DFT results

crystal	space group	system	functional	result	measured
trigonal WHgI6	P-3	-	r2SCAN+rVV10	theoretical density 5.57 g cm⁻³; energy relative to competing phases 102 meV/atom; E_coh per atom 2.34 eV/atom	-
monoclinic Ni4Ag6LiO12	P2/m	-	r2SCAN meta-GGA	theoretical density 6.96 g cm⁻³; energy relative to competing phases 40 meV/atom; E_coh per atom 3.81 eV/atom; density of states at the Fermi level 0.45 per eV per atom	-
orthorhombic Sn2InAs	Pmmn	-	r2SCAN+rVV10	volume per atom 31.7 Å^3/atom	-
trigonal Rh2Fe4O9	P-3c1	-	r2SCAN meta-GGA	bulk modulus K 225 GPa	-
NbIn3Sn	R-3m	-	r2SCAN+rVV10	magnetization M 0.00 μB per atom	-
rhombohedral ZnRb3SbSe	R3m	-	HSE06 hybrid DFT	calculated direct gap Eg^dir 1.73 eV; calculated band gap with SOC 1.34 eV	-
monoclinic TiAl2MgO6	P2_1/c	-	r2SCAN meta-GGA	volume per atom 10.4 Å^3/atom	-
tetragonal BeFeSi	P4/nmm	-	r2SCAN meta-GGA	largest atomic magnetic moment 2.23 μ_B; magnetization 0.73 T; magnitude of the spin polarisation of the Fermi-level density of states 21 %; energy advantage of parallel spin alignment over the best alternative arrangement 33 meV per magnetic atom	-
tetragonal Al6Ni	I4/mmm	nonmagnetic calculation	r2SCAN meta-GGA	ΔEf -0.20 eV/atom	-
CoSc2VN4	P21/c	-	r2SCAN meta-GGA	theoretical density 5.35 g cm⁻³; energy relative to competing phases 110 meV/atom; E_coh per atom 5.90 eV/atom; density of states at the Fermi level 0.29 per eV per atom	-
Bi2PtO5	P1	no spin	r2SCAN+rVV10	ΔEf -1.10 eV/atom	-
tetragonal P2SeS4	I-4	-	r2SCAN meta-GGA	bulk modulus K 12 GPa	-
cubic tungsten trioxide (WO3)	Fd-3m	-	GW (G0W0@r2SCAN)	calculated VBM–CBM gap 3.87 eV	WO3 (P21/c): band gap 2.7 eV (indirect)
hexagonal Ga2Hf2N	P6_3/mmc	-	r2SCAN meta-GGA	volume per atom 16.6 Å^3/atom	-
monoclinic ZnCoTiSb2	Pm	-	r2SCAN+rVV10	volume per atom 19.8 Å^3/atom	-
monoclinic Mn7Ca6NaTe14	P2/c	-	r2SCAN meta-GGA	volume per atom 32.0 Å^3/atom	-
triclinic Ni2Gd2O5	P-1	-	r2SCAN+U	calculated VBM–CBM gap 2.52 eV	-
monoclinic GeSb2Se5	P2_1/m	-	PET-MAD, harmonic, on a structure that the potential relaxed and DFT didn't	lowest Γ-point optical phonon frequency from a machine-learned potential (negative if imaginary) 19 cm^-1; highest Γ-point phonon frequency without LO-TO splitting (machine-learning potential) 285 cm^-1; MLIP-predicted frequency of the softest cell-doubling mode (negative for an unstable mode) 9 cm^-1; wavenumber of the largest imaginary mode from a machine-learned force field (written as negative, 0 if absent) 0 cm^-1; maximum phonon frequency (machine-learning potential) 285 cm^-1; average vibrational frequency calculated with a machine-learned force field 129 cm^-1	-
orthorhombic FeCr2P3	Pnma	double counting: fixed, bands: pbesol, kelvin: 600	PBEsol+DMFT at 600 K with a fixed double counting, paramagnetic	band gap of the paramagnetic state from DMFT 0.0 eV; DMFT mass renormalization 2.50; DMFT Sommerfeld coefficient Cel/T per formula unit 45.8 mJ/(mol K²); largest screened local moment along one axis from paramagnetic DMFT 1.28 μ_B; max. local √⟨m_z²⟩ (DMFT) 2.32 μ_B	-
cubic cobalt dioxide (CoO2)	Ia-3	-	r2SCAN+U	theoretical density 3.25 g cm⁻³	-
orthorhombic Cu3TiSi3	Amm2	compare: mixture	BEEF-vdW	BEEF-vdW formation energy -0.216 eV/atom; BEEF-vdW ensemble spread in E_form 0.158 eV/atom; ensemble spread of the energy of decomposition into competing phases 22 meV/atom; ensemble probability of stability against decomposition into its competing phases 4 %	-
olivine manganese orthogermanate	-	-	r2SCAN meta-GGA	volume per atom 12.1 Å^3/atom	-
triclinic TiRhS3	P1	-	r2SCAN+rVV10	ΔEf -1.13 eV/atom	-
BaPdO2	Pnma	-	r2SCAN meta-GGA	ΔEf -1.83 eV/atom	-